DFT results

Formula; Space group; Case; Method; Remark; Result
Au-Ag-In compound AuAg4In; P3m1; (11-20) surface, t_film = 7.4 Å; LDA; -; DOS near EF (about ±0.2 eV) 0.322 states/eV per atom
Mg-Sc-Ir-Ga compound MgScIr2Ga2; P-3m1; -; PBEsol; -; "DOS near EF (about ±0.2 eV) 0.277 states/eV per atom; G_VRH 63.40 GPa; Hill-averaged Young's modulus 163.6 GPa; elastic stiffness constant C11 284.1 GPa; elastic stiffness constant C12 126.2 GPa; elastic stiffness constant C13 79.74 GPa"
Sc3Te2S2; C2/m; -; PBEsol; -; "DOS near EF (about ±0.2 eV) 0.301 states/eV per atom; G_VRH 36.68 GPa; Hill-averaged Young's modulus 91.94 GPa; polycrystalline Poisson's ratio ν (Hill average) 0.253; longitudinal sound velocity vl (polycrystalline) 4.834 km s⁻¹; S-wave velocity of the polycrystalline material 2.779 km s⁻¹"
Ca-Pt-Sn compound Ca2Pt2Sn; Immm; (100) surface, t_film = 4.4 Å; N12; -; DOS near EF (about ±0.2 eV) 0.819 states/eV per atom
Cr-Rh compound Cr8Rh; I4/mmm; (101) surface, t_film = 10.8 Å; PBEsol; -; DOS near EF (about ±0.2 eV) 1.129 states/eV per atom
Ti2TaSi6; C222; -; r2SCAN; -; DOS near EF (about ±0.2 eV) 0.277 states/eV per atom
MoRuAl; I4mm; (110) surface, 10.4 Å film; HSE06; -; DOS near EF (about ±0.2 eV) 0.419 states/eV per atom
Hf-Co-Cu compound Hf3Co2Cu; P4/mmm; (110) surface, t_film = 6.7 Å; r2SCAN; -; DOS near EF (about ±0.2 eV) 0.735 states/eV per atom
Ta-Rh-Al compound TaRh2Al; I4/mmm; -; PBEsol; -; "DOS near EF (about ±0.2 eV) 0.468 states/eV per atom; average vF 3.522 10⁵ m/s; G_VRH 81.41 GPa; Hill-averaged Young's modulus 219.2 GPa; elastic stiffness constant C11 293.6 GPa; elastic stiffness constant C12 211.2 GPa"
WSnS2Te2; Cm; nanosheet, layer count 1; HSE12s; -; DOS near EF (about ±0.2 eV) 0.312 states/eV per atom
lanthanum zinc silicide LaZnSi; I4_1md; (110) surface, t_film = 7.5 Å; OFR2; -; DOS near EF (about ±0.2 eV) 0.599 states/eV per atom
Zr-Sn compound Zr8Sn; I4/mmm; (110) surface, t_film = 6.8 Å; HISS; -; DOS near EF (about ±0.2 eV) 1.567 states/eV per atom
lanthanum gold zinc germanide LaAuZn2Ge; I4mm; -; PBEsol; -; "DOS near EF (about ±0.2 eV) 0.410 states/eV per atom; G_VRH 37.91 GPa; Hill-averaged Young's modulus 100.1 GPa; elastic stiffness constant C11 145.6 GPa; elastic stiffness constant C12 51.97 GPa; elastic stiffness constant C13 78.76 GPa"
Sr-Hf-Ir-Al compound SrHfIr2Al; I-4m2; (100) surface, t_film = 12.7 Å; r2SCAN; -; DOS near EF (about ±0.2 eV) 0.519 states/eV per atom
Co-Ni-Cu compound CoNiCu2; R-3m; (11-20) surface, t_film = 6.2 Å; PBEsol; -; "DOS near EF (about ±0.2 eV) 0.969 states/eV per atom; near-EF spin polarization -58.74 %; maximum local spin moment 1.842 μB"
Heusler Ni2MnSn; Fm-3m; (110) surface, t_film = 6.3 Å; r2SCAN; -; "DOS near EF (about ±0.2 eV) 0.460 states/eV per atom; near-EF spin polarization -22.34 %; maximum local spin moment 4.037 μB"
Y-Ir-Ni-Al compound Y3IrNi2Al3; P-62m; (10-10) surface, t_film = 12.1 Å; r2SCAN; -; DOS near EF (about ±0.2 eV) 0.795 states/eV per atom
Co5GeSi4; P4/m; (110) surface, 4.5 Å film; HSE06; -; DOS near EF (about ±0.2 eV) 0.424 states/eV per atom
Rh-Zn-Al compound Rh3Zn2Al; Cmmm; (010) surface, t_film = 18.9 Å; HSE06; -; DOS near EF (about ±0.2 eV) 0.270 states/eV per atom
TaPd; P4/nmm; (100) surface, 6.6 Å film; rVV10; -; DOS near EF (about ±0.2 eV) 1.313 states/eV per atom
Mg-Ir-Ag-In compound MgIrAgIn; F-43m; (110) surface, t_film = 9.1 Å; HSE06; -; DOS near EF (about ±0.2 eV) 0.310 states/eV per atom
indium telluride In3Te; Pnma; (110) surface, t_film = 8.8 Å; r2SCAN; doubtful; DOS near EF (about ±0.2 eV) 0.205 states/eV per atom
La-Zn-Al compound LaZnAl; Imm2; (100) surface, t_film = 4.6 Å; WC; -; DOS near EF (about ±0.2 eV) 1.173 states/eV per atom
La-Pt-Pd-In compound LaPtPdIn; P-6m2; (11-20) surface, t_film = 11.5 Å; r2SCAN; doubtful; DOS near EF (about ±0.2 eV) 0.473 states/eV per atom